Computed values

formula  space group  case  functional  remark  result
α-cristobalite SiO2(101) slab with single (Q3) silanols at a coverage of 4.9 nm⁻²  -  N atom (in CH5InN; bonded to 2 H and In; accepting an H bond from O) of the adsorbed product of the step O-InMe2* + NH3 → O-InMe(NH2)* + CH4 (earlier: InMe3 binds at O-H and loses Me as CH4), coverage = 0.61/nm2  PBEsol ΔSCF on r2SCAN+rVV10 geometries  its lab check passed, but had no case like this; the product may have lower forms  core-level N 1s binding energy (from the vacuum level of the adsorbate-free surface, calibrated to one measured line) 404.40 eV
gas-phase formation of WH2(O)2 and BH2Cl from WH(O)2Cl and BH3 via ligand exchange  -  -  collision-limit rate theory on ωB97M-V//ωB97X-D3(BJ)  not checked against measurements; no saddle was found, and the real rate may be far lower; the pair may be trapped as a complex  log10 of an upper bound on the rate constant in cm³ molecule⁻¹ s⁻¹ (100 °C, high-pressure limit) -16.1; log10 of an upper bound on the rate constant in cm³ molecule⁻¹ s⁻¹ (200 °C, high-pressure limit) -14.6; log10 of an upper bound on the rate constant in cm³ molecule⁻¹ s⁻¹ (300 °C, high-pressure limit) -13.6; log10 of an upper bound on the rate constant in cm³ molecule⁻¹ s⁻¹ (400 °C, high-pressure limit) -12.9
ZnEt2 adsorbed on fluorinated MgO(111), with 13.1 bridging F per nm²  -  not dissociated, surface concentration 1.09E14 cm-2  ωB97M-V//r2SCAN+rVV10  not checked against measurements  adsorption energy (negative if bound) -0.43 eV
chlorinated α-phase Al2O3(0001) bearing 5.1 terminal chlorine (Cl) and 5.1 bridging OH groups per nm²  -  C atom (in C4H10AlO; bonded to 3 H and C; 0.6 Å above the adsorbate-free surface's top heavy atom) of the adsorbed product of the step O-H* + AlMe2(OiPr) → O-AlMe(OiPr)* + CH4, coverage = 0.73/nm2  r2SCAN ΔSCF on r2SCAN+rVV10 geometries  its lab check passed, but had no case like this; the product may have lower forms  core-level C 1s binding energy (from the vacuum level of the adsorbate-free surface, calibrated to one measured line) 291.09 eV
non-crystalline In–Ga–Zn oxide with [In]:[Ga]:[Zn] = 10:1:1  -  In atom (bonded to 6 O; 3.62 Å from the defect) at interstitial H (charge +1; as a hydroxyl; nearest metals Zn at 2.5 Å, In at 2.8 Å, In at 2.9 Å, In at 3.0 Å and In at 3.0 Å)  r2SCAN meta-GGA  not checked against measurements; a learned potential made the glass; the structure isn't a minimum in HSE06; includes a lasting rearrangement of the glass; without the cell's charged background, about 0.2 eV higher per unit of positive charge; with the core hole its sign may differ  initial-state In 1s binding-energy shift (relative to its element's mean in the defect-free film) -0.14 eV; initial-state In 1s binding-energy shift (relative to the same atom without the defect) 0.08 eV
amorphous In-Ga oxide (In:Ga = 1:5)  -  H atom (of a hydroxyl; nearest O at 0.979 and 1.74 Å; its O has Ga at 1.93 Å (which has 4 O), In at 2.16 Å (6 O)) at interstitial H (charge -1; as a hydroxyl; nearest metals In at 2.5 Å, Ga at 2.6 Å, Ga at 2.6 Å, In at 3.0 Å and Ga at 3.2 Å)  r2SCAN meta-GGA  such values missed their lab check, which had only other elements; a learned potential made the glass; metals trap two of the electrons, and in HSE06 such forms are almost never as stable as charge +1  quadrupole coupling C_Q of ²H 0.245 MHz; field-gradient asymmetry η 0.08
amorphous In-Ga-Zn oxide (In:Ga:Zn = 4:1:1)  -  O atom (of a hydroxyl; neighbours Ga at 1.92 Å (which has 5 O), In at 2.08 Å (5 O); H at 0.980 Å; 0.98 Å from the defect) at interstitial H (charge +1; as a hydroxyl; nearest metals Zn at 2.3 Å, Ga at 2.5 Å, In at 2.6 Å, In at 3.4 Å and In at 3.4 Å)  HSE06 on r2SCAN geometries  such values missed their lab check; a learned potential made the glass; includes a lasting rearrangement of the glass; the sign means little, as η is near 1  quadrupole coupling C_Q of ¹⁷O -6.00 MHz; field-gradient asymmetry η 0.90
gaseous HfCl4(PMe3)  -  name: tetrachloro(trimethylphosphine)hafnium  G0W0@ωB97X-D3(BJ)//ωB97X-D3(BJ)  not checked against measurements  binding energy of occupied level 13 (counted from the highest, with levels of like energy grouped) 18.7 eV; binding energy of occupied level 14 (counted from the highest, with levels of like energy grouped) 23.3 eV; binding energy of occupied level 15 (counted from the highest, with levels of like energy grouped) 24.1 eV; binding energy of occupied level 16 (counted from the highest, with levels of like energy grouped) 24.7 eV; binding energy of occupied level 17 (counted from the highest, with levels of like energy grouped) 24.9 eV
surface reaction CH3OH_ads → CH3_ads + OH_ads on Ru(0001) with a F precoverage of 11.8 × 10¹⁴ atoms/cm²  -  simulation cell of 1.02 nm² in the surface plane  r2SCAN+rVV10//rev-vdW-DF2  the same calculation in rev-vdW-DF2 missed its lab check on clean surfaces' barriers  activation barrier from the adsorbed reactant 2.51 eV; reverse activation barrier from the separately adsorbed products 1.54 eV; energy of the transition state relative to the gas-phase reactant 1.00 eV; energy of the transition state less that on the clean surface, both relative to the gas 0.09 eV
wurtzite aluminium nitride  P63mc  complex formed by a Ge dopant on an Al site and a Hf dopant on an Al site, charge -1, spin 1/2, about Cs symmetry, nucleus: Ge with 3 N at 1.99 to 2.00 Å and 1 Hf at 2.59 Å, part of the defect, 2.59 Å from the atom with the most spin  HSE06 hybrid DFT  the isotropic part lacks core polarization  isotropic ⁷³Ge hyperfine coupling a 74.6 MHz; axial ⁷³Ge hyperfine coupling b (A∥ = a + 2b) -5.88 MHz
the reaction Al(CH3CH(CH2)CH3)2(Cp)* → Al(CH3CH(CH2)CH3)(Cp)* + CH3CH(CH2)CH3* on Al-terminated NiAl(100)  -  -  optB88-vdW//rev-vdW-DF2  the same calculation in rev-vdW-DF2 missed its lab check  energy of the transition state relative to the gas-phase reactant -2.26 eV
clean h-La2O3(0001) surface  -  Mo atom (bonded to 6 C) of intact adsorbed Mo(CO)6, coverage = 0.83/nm2  r2SCAN+rVV10  a bond of the surface opens  shortest bond length Mo-C 1.98 Å; longest bond length Mo-C 2.26 Å; height above the adsorbate-free surface's top heavy atom 3.0 Å
Rh(MeCp)(chd) adsorbed on Rh(111) precovered with 1.3 (MeCp) per nm²  -  1.57 nm² cell, chd: 1,3-cyclohexadiene  optB88-vdW//rev-vdW-DF2  the same calculation in rev-vdW-DF2 missed its lab check on clean surfaces  adsorption energy (negative if bound) -1.13 eV; change in adsorption energy from the clean surface (positive if weaker) 0.24 eV
bare Pt(111)  -  ordered monolayer of the phosphonic acid C6H7O3P (R-PO(OH)2 → RPO3H* + ½ H2, R = phenyl), 4.28 molecules per nm², 2 per cell  BEEF-vdW on rev-vdW-DF2 geometries  this kind of calculation missed its lab check; such changes were mostly too negative  change in work function on coating -2.00 eV
diamond(111)-H, every outermost C atom singly capped by H  -  surface C atom (bonded to 3 C, and to Si of the adsorbate; 0.1 Å above the adsorbate-free surface's top heavy atom) beside the adsorbed product of the step C-H* + SiMe3(NMe2) → C-SiMe3* + HNMe2, coverage = 1.14/nm2  r2SCAN on r2SCAN+rVV10 geometries  the product may have lower forms  Bader charge of C (ground state) -0.60 e; Bader charge of C (with the core hole, counting its charge) -1.22 e
monoclinic gallium sesquioxide  -  complex formed by a Ca dopant on a Ga site and a vacancy on the O sublattice, charge +1, on the Ga site with 4 O at 1.84 to 1.87 Å, the O site with 3 Ga at 1.84 to 1.94 Å and the Ga site with 6 O at 1.94 to 2.07 Å, atom: Ga with 5 O at 1.83 to 2.31 Å, part of the defect  HSE06 ΔSCF on r2SCAN geometries  such values missed their lab check, which had only other elements  core-level Ga 2p binding-energy shift (relative to the mean over Ga's sites in the perfect crystal) 1.03 eV
monoclinic hafnium(IV) oxide  P21/c  complex formed by a C dopant on an O site and an Y dopant on a Hf site, charge +3, on the O site with 3 Hf at 2.04 to 2.14 Å, atom: O with 1 C at 1.29 Å, 1 Hf at 2.16 Å and 1 Y at 2.35 Å, 1.3 Å from the defect  PBEsol ΔSCF on r2SCAN geometries  such values missed their lab check  core-level O 1s binding-energy shift (relative to the same site in the perfect crystal) 3.34 eV; core-level O 1s binding-energy shift (relative to the mean over O's sites in the perfect crystal) 3.10 eV
In-Zn-O in the amorphous phase (In:Zn at. ratio 5:1)  -  Zn atom (bonded to 4 O; 2.36 Å from the defect) (the lower in coupling of 2 such) at an O vacancy holding two H (charge +2; as one H on metal and a hydroxyl; the missing O was bonded to 3 In; nearest metals In at 2.0 Å, In at 2.1 Å, In at 2.3 Å, Zn at 3.4 Å and In at 3.6 Å)  r2SCAN meta-GGA  such values missed their lab check; a learned potential made the glass  quadrupole coupling C_Q of ⁶⁷Zn -15.8 MHz; field-gradient asymmetry η 0.56
the reaction SiH3Br* → SiH2Br* + H* on Mo/Si-terminated tetragonal MoSi2(110)  -  -  rev-vdW-DF2  not checked against measurements  reaction energy (each species adsorbed separately) 0.11 eV
gas-phase formation of Al(CH3)ClF and SiF3CH3 from Al(CH3)2Cl and SiF4 via ligand exchange  -  -  transition-state theory with Eckart tunneling on ωB97M-V//ωB97X-D3(BJ)  not checked against measurements  log10 of the reaction probability per collision (100 °C, high-pressure limit) -11.3; log10 of the reaction probability per collision (200 °C, high-pressure limit) -10.1; log10 of the reaction probability per collision (300 °C, high-pressure limit) -9.3; log10 of the reaction probability per collision (400 °C, high-pressure limit) -8.7
reaction MoH2Cp2* → MoH2(Cp)* + (Cp)* on Mo(110) precovered with 1.7 (Cp) per nm²  -  simulation cell of 1.75 nm² in the surface plane  r2SCAN+rVV10//rev-vdW-DF2  the same calculation in rev-vdW-DF2 missed its lab check on clean surfaces' barriers; the clean surface was searched harder than the layer  energy of the transition state less that on the clean surface, both relative to the gas 0.44 eV
Si(100)-(2×1) surface made up of H–Si–Si–NH2 dimers with all NH2 groups on one side of the row  -  band of the N-H stretch of weakly hydrogen-bonded NH bonded to Mo and Si (one mode per cell) at the reacting site after the step N-H* + MoO2Cl2 → N-MoO2Cl* + HCl, lateral cell size 1.2 nm²  r2SCAN+rVV10  not checked against measurements; the product may have lower forms  infrared intensity (per cell, field normal to the surface) 5.8 km/mol
Ge(110), with one H on each top Ge atom  -  etch step (*Ge)(*GeH)GeBr2 → the surface without it + GeBr2(g) (GeBr2 leaving; once the site has reacted with 1 HBr), 1.36 nm² cell  r2SCAN+rVV10  this method missed its lab check on barriers  activation barrier 0.97 eV; reverse barrier (from the adsorbed products) 0.92 eV; overall barrier (largest rise from any state to a later one, desorption included) 0.97 eV
H_ad–Co_Mo complex, free-standing 2H-phase MoS2 single layer  -  -  r2SCAN+rVV10 + spin-orbit coupling  such values missed their lab check  transition level above valence band (0/-1) 1.30 eV; transition level below conduction band (0/-1) 0.43 eV; transition level relative to the vacuum level (0/-1) -4.82 eV; transition level above valence band (-1/-2) 2.23 eV; transition level below conduction band (-1/-2) -0.50 eV; transition level relative to the vacuum level (-1/-2) -3.89 eV
bare TiN(100)  -  N atom (in C6H18N3Zr; bonded to 2 C and Zr, and to Ti of the surface; one of 2 alike) of the adsorbed product of the step Zr(NMe2)4 → Zr(NMe2)3* + NMe2*, coverage 0.86 per nm²  r2SCAN ΔSCF on r2SCAN+rVV10 geometries  its lab check passed, but had no case like this; the program warned about the relaxation's electronic state; the product may have lower forms  initial-state part of the N 1s shift (relative to the substrate's own line) 0.81 eV
aqueous cleavage of the Si-O bond of SiF-O at a corner of the cube Si8O12, whose other corners bear H (a cluster model of SiO2) by OH⁻  -  associative pathway, 3 additional explicit waters, etchant concentration 1 mol/L  ωB97M-V/SMD//B3LYP-D4  this method missed its lab check  gas-phase electronic part of the Gibbs energy barrier at 25 °C -65.3 kJ/mol; continuum solvation part of the Gibbs energy barrier at 25 °C 52.2 kJ/mol; zero-point part of the Gibbs energy barrier at 25 °C 7.7 kJ/mol; thermal enthalpy part of the Gibbs energy barrier at 25 °C -2.0 kJ/mol; entropic (-TΔS) part of the Gibbs energy barrier at 25 °C 61.6 kJ/mol
one N atom on free-standing monolayer h-BN with a four-atom hole (one N and its three neighbours) whose 6 rim atoms are replaced by O  -  -  r2SCAN+rVV10  r2SCAN+rVV10 missed the one such barrier measured; the atom probably desorbs more easily than it passes; changing places with one of the sheet's atoms may be far easier  barrier to pass through the sheet from where it lands 0.48 eV
gas-phase dissociation LaCl2(OEt) → LaCl2 + OEt  -  -  PBE0-D3(BJ)//ωB97X-D3(BJ)  not checked against measurements; a structure keeps a stray imaginary mode  bond dissociation energy at 0 K 4.76 eV
reaction Sc(Me-amd)Cp2* → Sc(Me-amd)(Cp)* + (Cp)* on Al/Sc-terminated Al3Sc(111) precovered with 10.3 Sc per nm²  -  2.03 nm² cell, Me-amd: N,N'-dimethylacetamidinate  harmonic transition-state theory on rev-vdW-DF2  this method missed its lab check on clean surfaces' barriers; the program warned about an electronic state; an adsorbate's ring lies on the surface, and has nearly left its metal; an adsorbed state may be short-lived; it may split as it lands; the path may rise further; only an estimate, as no saddle converged; may be too fast, as any rise to the separated fragments isn't counted  log10 of the forward rate constant in s⁻¹ (200 °C) 10.9; log10 of the forward rate constant in s⁻¹ (300 °C) 11.2; log10 of the forward rate constant in s⁻¹ (400 °C) 11.4
cubic gallium monoarsenide  -  complex formed by a Zn dopant on a Ga site and a vacancy on the As sublattice, charge -1, spin 1/2, about Cs symmetry, nucleus: As with 4 Ga at 2.44 to 2.52 Å, 5.96 Å from the atom with the most spin, mean of 2 alike  HSE06 hybrid DFT  this charge is never the stable one  quadrupole coupling eQVzz/h of ⁷⁵As 25.6 MHz; field-gradient asymmetry η 0.60; net spin on the atom (in its Voronoi cell) 0.026 electrons; net s spin on the atom (in its PAW sphere) 0.005 electrons; net p spin on the atom (in its PAW sphere) 0.011 electrons
non-crystalline In–Ga–Zn oxide with [In]:[Ga]:[Zn] = 5:1:3  -  O atom (bonded to 2 In and 2 Zn; 3.88 Å from the defect) at an O vacancy holding one H (charge -1; as H on metal; the missing O was bonded to 2 In and 2 Zn; nearest metals In at 1.6 Å, In at 2.0 Å, Zn at 2.1 Å, Zn at 3.2 Å and Zn at 3.5 Å)  HSE06 on r2SCAN geometries  such values missed their lab check; a learned potential made the glass; metals trap two of the electrons, and in HSE06 such forms are almost never as stable as charge +1; the sign means little, as η is near 1  quadrupole coupling C_Q of ¹⁷O 1.94 MHz
4H-carborundum  -  Tc dopant on a Si site, 4H polytype, charge 0, spin 1/2, on the quasi-cubic site of Si, about C1 symmetry, nucleus: Si with 4 C at 1.88 to 1.90 Å, 3.04 Å from the atom with the most spin  r2SCAN on HSE06 geometries  the isotropic part lacks core polarization  isotropic ²⁹Si hyperfine coupling a -21.7 MHz; axial ²⁹Si hyperfine coupling b (A∥ = a + 2b) -1.88 MHz